{"formula": "unmodified titanium (0001)", "case": "ordered monolayer of the thiol C10H5F17S (R-SH → RS* + ½ H2, R = 1H,1H,2H,2H-perfluorodecyl), packing density 2.69 molecules/nm², 1 per supercell", "xc": "r2SCAN+rVV10 on rev-vdW-DF2 geometries", "remark": "this kind of calculation missed its lab check; r2SCAN+rVV10's magnetism here may be an artefact; such changes were mostly too negative; without spin, though the layer may be magnetic", "work-function modification Δϕ due to the coating [eV]": -1.08}
{"formula": "α-cristobalite SiO2(101) with 4.9 single silanols per nm²", "case": "reaction O-BEt2* + NH3 → O-BEt(NH2)* + C2H6 (co-reactant's ligand exchange; following O-H* + BEt3 → O-BEt2* + C2H6; the grafted B is bonded to one O of the surface), 1.63 nm² cell", "xc": "transition-state theory on RPBE//r2SCAN+rVV10", "remark": "r2SCAN+rVV10 missed its lab check on barriers", "log10 of the barrier-crossing rate in s⁻¹ per vacant site from the gas phase at 100 °C and 1 Torr": -14.7, "log10 of the barrier-crossing rate in s⁻¹ per vacant site from the gas phase at 200 °C and 1 Torr": -11.4, "log10 of the barrier-crossing rate in s⁻¹ per vacant site from the gas phase at 300 °C and 1 Torr": -9.2, "log10 of the barrier-crossing rate in s⁻¹ per vacant site from the gas phase at 400 °C and 1 Torr": -7.6, "log10 k for the surface reaction of the adsorbed reactant (k in s⁻¹, 100 °C)": -7.3, "log10 k for the surface reaction of the adsorbed reactant (k in s⁻¹, 200 °C)": -3.2}
{"formula": "reaction Ni(acac)2* → Ni(acac)* + acac* on Al/Ni-terminated NiAl(110) precovered with 3.0 C2H5 per nm²", "case": "1.64 nm² cell, acac: acetylacetonate", "xc": "rev-vdW-DF2", "remark": "this method missed its lab check on clean surfaces' barriers; the path may rise further; only an estimate, as no saddle converged", "barrier height from the adsorbed reactant to the transition state [eV]": 0.37, "Ea,app (from the gas-phase reactant) [eV]": -1.51}
{"formula": "[Au(SO4)2(H2O)2]⁻ in aqueous solution", "case": "square planar, singlet, ligand bound by 2 sulfuryl O; ligand, in any protonation state: sulfate", "xc": "ωB97M-V/SMD//B3LYP-D4 with no outer waters", "Wiberg bond order between Au and the ligand's sulfuryl O": 0.48, "WBI for the Au–O_water bond": 0.34}
{"formula": "amorphous GeSe", "case": "reaction Ge-Ge + H2 → Ge-H + H-Ge of one molecule with one Ge-Ge bond, at one 2.5 Å bond picked for a low product, with the attacked Ge bonded to 3 Se and 1 Ge, and the leaving Ge to 4 Ge at angles of 82°, 107° and 112° to the bond", "xc": "transition-state theory on r2SCAN+rVV10", "remark": "not checked against measurements; a learned potential made the glass; no tunnelling or back reaction", "log₁₀ A (pre-exponential factor A in s⁻¹, with zero-point correction, 25 °C)": 13.2, "common logarithm of the rate constant in s⁻¹ at T = 400 °C, given a molecule neighboring the bond": 1.5, "log10 of the rate in s⁻¹, normalized per bond, at the equilibrium gas loading for 1 bar and 400 °C": -7.2, "log₁₀ A (pre-exponential factor A in s⁻¹, with zero-point correction, 400 °C)": 12.7, "common logarithm of the rate constant in s⁻¹ at T = 900 °C, given a molecule neighboring the bond": 6.0, "log10 of the rate in s⁻¹, normalized per bond, at the equilibrium gas loading for 1 bar and 900 °C": -1.0}
{"formula": "intermediate in the aqueous cleavage of the Si-H bond of SiH(SiH3)2-H (a cluster model of silicon) by HF", "case": "4 further explicit waters, etchant at 1 mol/L, associative path; at this point: adduct", "xc": "ωB97M-V/SMD//B3LYP-D4", "WBI of the Si–H bond to the leaving group": 0.92, "IAO net charge q(Si) of the central atom [e]": 0.39, "leaving-hydrogen IAO charge [e]": -0.15, "Wiberg bond index (WBI) for the new Si-F bond": 0.23}
{"formula": "bixbyite In2O3", "case": "O–Ti complex (O_i–Ti_In), q = +2, point group C1", "xc": "DFT (r2SCAN)", "remark": "further local modes may be missing", "O-O bond distance at the defect site [Å]": 1.342, "total magnetic moment (spin contribution) [μ_B]": 1}
{"formula": "tetragonal (P42/nmc) Hf0.5Zr0.5O2 with Al on 6.25% of the cation sites and W on 3.12% of the cation sites", "case": "stress-free, one quasi-random Zr15Hf14Al2WO64 cell", "xc": "r2SCAN+rVV10", "remark": "this method missed its lab check; the tetragonal cell is distorted, and is tetragonal only on average", "energy above the polar orthorhombic phase (Pca2_1) [meV per formula unit]": 4.3}
{"formula": "the aqueous equilibrium [Ru(C2H3N3)2(H2O)4]³⁺ ⇌ [Ru(C2H3N3)2(OH)(H2O)3]²⁺ + H⁺", "case": "ligand, in any protonation state: 1,2,4-triazole", "xc": "ωB97M-V/SMD//B3LYP-D4 with 12 explicit outer waters", "remark": "this method missed its lab check; the method's mean absolute error on like measurements is 1.6 log units", "negative base-10 logarithm of the acid dissociation constant at 25 °C": 0.2, "standard reaction Gibbs energy at 25 °C [kJ/mol]": 1.2}
{"formula": "AlN", "case": "Ti–Mg complex (Ti_Al–Mg_Al), charge +1, spin 1/2, about Cs symmetry, nucleus: N with 4 Al at 1.89 to 1.90 Å, 2.91 Å from the atom with the most spin", "xc": "hybrid DFT (HSE06)", "¹⁴N isotropic hyperfine coupling constant [MHz]": 2.64, "¹⁴N anisotropic hyperfine constant b (A∥ = a + 2b) [MHz]": 3.40, "CQ(¹⁴N) [MHz]": 0.42, "nuclear quadrupole coupling asymmetry η": 0.08, "spin density integrated over the atom's Voronoi cell [electrons]": 0.060, "spin-up minus spin-down s occupation in the atom's PAW sphere [electrons]": 0.002}
{"formula": "Ru(0001) surface with a monolayer of hydrogen adsorbed at fcc hollow sites", "case": "Hf atom (in a molecule with no bond to the surface; bonded to 4 O) of intact adsorbed Hf(OMe)4, adsorbed at an areal density of 0.99/nm²", "xc": "r2SCAN ΔSCF on r2SCAN+rVV10 geometries", "remark": "not checked against measurements; the hole is probably overscreened in this small cell; less sure for a transition metal in a compound", "core-level Hf 4f7/2 binding-energy shift (relative to Hf bonded to 4 O in gaseous Hf(OMe)4, after adding the adsorbate-free surface's work function) [eV]": -0.40, "final-state (screening) part of the Hf 4f7/2 shift (relative to Hf bonded to 4 O in gaseous Hf(OMe)4, after adding the adsorbate-free surface's work function) [eV]": -1.25}
{"formula": "O vacancy near the interfaces of Hf0.5Zr0.5O2 over SiO2 on Si(001)", "case": "1.7 Å into the amorphous Hf0.5Zr0.5O2 from interface 2, the first interface of SiO2 with Hf0.5Zr0.5O2, at a site bonded to 3 Hf, Fermi level at the VBM of Si, against O2 molecules", "xc": "hybrid DFT (HSE06)", "remark": "one site in one model; not converged with the cell's size; a lower structure may be missing; not checked against measurements", "ΔEf, charge state +2 [eV]": 4.39}
{"formula": "bare Au(111)", "case": "ordered monolayer of the alcohol C10H5F17O (R-OH → RO* + ½ H2, R = 1H,1H,2H,2H-perfluorodecyl), 3.43 molecules per nm², 1 per cell", "xc": "rev-vdW-DF2", "remark": "without the herringbone reconstruction", "count of tail torsion angles in the gauche state [per cell]": 0, "avg. no. of bonds to substrate [per molecule]": 2, "mean d(O_mol–Au_surf) [Å]": 2.29}
{"formula": "zinc-blende ZnS", "sg": "F-43m", "case": "vacancy of S next to interstitial H, charge -1", "xc": "DFT (r2SCAN)", "remark": "the vacancy's electrons may be shared out unevenly", "avg. Bader charge (2 Zn sites, 3.9 Å from defect center) [e]": 0.94, "avg. Bader charge (4 S sites, 4.3 Å from defect center) [e]": -0.94}
{"formula": "amorphous In-Zn-O with In:Zn = 2:1", "case": "O atom (bonded to 2 In and 2 Zn; 3.58 Å from the defect) at interstitial H (charge +1; as a hydroxyl; nearest metals In at 2.7 Å, In at 2.8 Å, Zn at 2.8 Å, In at 2.9 Å and In at 3.1 Å)", "xc": "DFT (r2SCAN)", "remark": "not checked against measurements; a learned potential made the glass; without the cell's charged background, about 0.2 eV higher per unit of positive charge; with the core hole its sign may differ", "O 1s binding energy shift without final-state effects, relative to the O average in the defect-free film [eV]": -0.40, "O 1s binding energy shift without final-state effects, relative to the same atom in the absence of the defect [eV]": -0.04}
{"formula": "hydroxyl-covered monoclinic HfO2(001) with a bridging OH density of 7.6 × 10¹⁴ cm⁻²", "case": "N atom (in C11H24HfN3; bonded to H, 2 C and Hf; donating an H bond to O) of reacted HfCp(NMe2)3 (turned into C11H24HfN3 (with H from the slab, on Hf and O)), adsorbed at an areal density of 0.95/nm²", "xc": "r2SCAN ΔSCF on r2SCAN+rVV10 geometries", "remark": "its lab check passed, but had no case like this; other products may be lower", "N 1s binding energy (referenced to the vacuum level of the adsorbate-free surface, calibrated to one measured line) [eV]": 404.94}
{"formula": "layered hexagonal (held flat) Al0.75Sc0.25N with C on 2.08% of the anion sites and O on 2.08% of the anion sites", "case": "no applied stress, one SQS realization with cell contents Al36Sc12CN46O", "xc": "r2SCAN+rVV10", "volume per cation [Å3]": 21.26, "axial ratio c/a": 1.262}
{"formula": "orthorhombic antipolar HfO2 (space group No. 61, Pbca) containing lutetium on 6.25% of its cation sites and charge-balancing oxygen vacancies on 1.56% of its O sites", "case": "εxx = εyy = +2% referred to the polar phase's (111) plane, this phase's own lowest-energy orientation, one SQS realization, Hf30Lu2O63", "xc": "HSE06 on r2SCAN+rVV10 geometries", "remark": "not checked against measurements", "total energy relative to the ferroelectric orthorhombic (Pca2_1) film [meV per formula unit]": -5.0}
{"formula": "gas-phase dissociation ScEt2(NH2) → ScEt(NH2) + C2H5", "xc": "ωB97M-V//ωB97X-D3(BJ)", "remark": "not checked against measurements", "ΔE_diss(0 K) [eV]": 2.88}
{"formula": "antiferrodistortive SrTiO3", "case": "Cr-for-Ti substitution, charge -1, spin 3/2, about C1 symmetry, nucleus: O with 1 Ti at 1.90 Å, 1 Cr at 1.97 Å and 3 Sr at 2.65 to 2.75 Å, 1.97 Å from the atom with the most spin, mean of 3 alike", "xc": "hybrid DFT (HSE06)", "remark": "some of the distortion may be the host's own; its structure isn't quite that of the measured centre", "¹⁷O HFC principal value Aii (lowest in magnitude) [MHz]": 1.84, "¹⁷O HFC principal value Aii (second largest in magnitude) [MHz]": 2.03, "principal component of A(¹⁷O) with the largest absolute value [MHz]": 5.08, "core contribution to the ¹⁷O Fermi contact term [MHz]": 0.25}
{"formula": "hexagonal Os", "sg": "P6_3/mmc", "case": "Bi dissolved", "xc": "DFT (r2SCAN)", "remark": "this method missed its lab check on differences between solutes", "equilibrium vacancy-mechanism diffusion activation energy Q, measured from its lowest-energy site [eV]": 5.53}
{"formula": "non-crystalline Nb2O5", "case": "reaction Nb-O + HF → Nb-F + H-O of one molecule with one Nb-O bond, scission of a representative 2 Å bond, with 6 O around the attacked niobium and 2 Nb subtending 163° at the leaving oxygen", "xc": "rev-vdW-DF2 on r2SCAN+rVV10 geometries", "remark": "not checked against measurements; a learned potential made the glass; other bonds change too; the search is unsure in glasses with a metal", "pre-reactive complex energy relative to the separated reactants (free molecule and empty glass) [eV]": -0.74}
{"formula": "hexagonal Ti2AlN", "sg": "P6_3/mmc", "case": "Nb-for-Ti substitution", "xc": "PBEsol on r2SCAN geometries", "remark": "not checked against measurements", "solution energy of Nb relative to bulk Nb and bulk Ti [eV]": 0.85}
{"formula": "gaseous Ni(MeCp)2", "case": "name: bis(methylcyclopentadienyl)nickel", "xc": "binary-encounter-Bethe (BEB) theory on G0W0 levels//ωB97X-D3(BJ)", "remark": "not checked against measurements", "kiz (Maxwellian, Te = 2 eV) [m³/s]": 1.7e-15, "kiz (Maxwellian, Te = 3 eV) [m³/s]": 9.8e-15, "kiz (Maxwellian, Te = 5 eV) [m³/s]": 5.2e-14, "kiz (Maxwellian, Te = 10 eV) [m³/s]": 2.5e-13}
{"formula": "beta-Ga2O3", "sg": "C2/m", "case": "In–Fe complex (In_Ga–Fe_Ga), charge 0, spin 5/2, on the Ga site with 6 O at a mean 2.00 Å and the Ga site with 6 O at a mean 2.00 Å, about C1 symmetry, nucleus: O with 3 Ga at 1.86 to 2.07 Å and 1 Fe at 2.10 Å, 2.1 Å from the atom with the most spin", "xc": "hybrid DFT (HSE06)", "¹⁷O isotropic hyperfine coupling constant [MHz]": -9.47, "anisotropic ¹⁷O hyperfine coupling constant b (A∥ = a + 2b) [MHz]": -2.58, "nuclear quadrupole coupling constant of ¹⁷O [MHz]": -2.67, "nuclear quadrupole coupling asymmetry η": 0.47, "spin density integrated over the atom's Voronoi cell [electrons]": 0.073, "spin-up minus spin-down s occupation in the atom's PAW sphere [electrons]": 0.006}
{"formula": "HfZrO4", "sg": "P-1", "case": "Mn on Zr's site, an ordered alloy", "xc": "r2SCAN with HSE06 band edges", "remark": "less sure for a partly filled d or f shell; the host's gap may be too narrow; this method missed its lab check", "transition level ε(+1/0) measured from the VBM [eV]": 0.63, "transition level ε(+1/0) measured down from the CBM [eV]": 4.75, "transition level ε(0/−1) measured from the VBM [eV]": 2.36, "transition level ε(0/−1) measured down from the CBM [eV]": 3.02, "transition level ε(−1/−2) measured from the VBM [eV]": 3.01, "transition level ε(−1/−2) measured down from the CBM [eV]": 2.37}
{"formula": "polar orthorhombic (Pca21) HfO2 with Er on 6.25% of the cation sites and compensating vacancies on 1.56% of the O sites", "case": "clamped to the polar phase's (001) plane at -2% biaxial strain, in its own lowest orientation, one quasi-random Hf30Er2O63 cell", "xc": "r2SCAN+rVV10", "volume per cation [Å3]": 33.36, "average biaxial film stress σf (compressive negative) [GPa]": -1.1}
{"formula": "amorphous In-Ga-Zn oxide (In:Ga:Zn = 1:4:1)", "case": "O atom (bonded to 1 In, 1 Ga and 1 Zn; 3.11 Å from the defect) at an O vacancy holding one H (charge +1; as H on metal; the missing O was bonded to 1 In, 1 Ga and 2 Zn; nearest metals Zn at 1.9 Å, Zn at 1.9 Å, In at 2.2 Å, Ga at 2.5 Å and Ga at 3.6 Å)", "xc": "DFT (r2SCAN)", "remark": "such values missed their lab check; a learned potential made the glass", "¹⁷O quadrupole coupling constant (C_Q) [MHz]": 4.95, "asymmetry parameter of the nuclear quadrupole interaction": 0.29}
{"formula": "bare bixbyite Y2O3(111)", "case": "O atom (in CHO2; bonded to C, and to Y of the surface) of reacted HCOOH (split into CHO2 (on Y) and H (on O)), coverage 0.52 per nm²", "xc": "HSE06 ΔSCF on r2SCAN+rVV10 geometries", "remark": "its lab check passed, but had no case like this; other products may be lower; less sure, as electrons probably drifted into a level that the hole pulls down", "O 1s binding energy (referenced to the vacuum level of the adsorbate-free surface, calibrated to one measured line) [eV]": 537.11, "XPS chemical shift of O 1s from the substrate component [eV]": 3.36}
{"formula": "amorphous In-Zn-O with In:Zn = 1:3", "case": "O atom (bonded to 4 Zn; 3.27 Å from the defect) at interstitial H (charge -1; as a hydroxyl; nearest metals Zn at 2.4 Å, Zn at 2.9 Å, In at 2.9 Å, Zn at 2.9 Å and In at 3.0 Å)", "xc": "DFT (r2SCAN)", "remark": "such values missed their lab check; a learned potential made the glass; it may ionize in a larger cell; metals trap two of the electrons, and in HSE06 such forms are almost never as stable as charge +1; includes a lasting rearrangement of the glass", "¹⁷O quadrupole coupling constant (C_Q) [MHz]": 1.69, "asymmetry parameter of the nuclear quadrupole interaction": 0.78}
{"formula": "substitutional N on an O site with added H near the amorphous Al2O3/amorphous In3GaZn2O8 interface", "case": "d_int = 2.4 Å (in a-In3GaZn2O8, from interface #1)", "xc": "HISS", "remark": "one site in one model; includes a wider rearrangement of the stack; not checked against measurements", "binding energy of H relative to a free H atom (positive if bound), charge state +3 before and after binding [eV]": 3.86, "binding energy of H relative to a free H atom (positive if bound), charge state +2 before and after binding [eV]": 3.94}
{"formula": "interstitial H near the HfO2/GaN(0001) interface", "case": "interface 1: Ga-polar GaN (0001) vs. amorphous HfO2, site 1.3 Å inside the HfO2, bonded to 1 O when charged +1, to 2 Hf when charged -1, Fermi level at the GaN valence-band top, with respect to H2 molecules", "xc": "HISS", "remark": "one site in one model; includes a wider rearrangement of the stack; not converged with the cell's size; not checked against measurements", "ΔEf, charge state -1 [eV]": 3.46}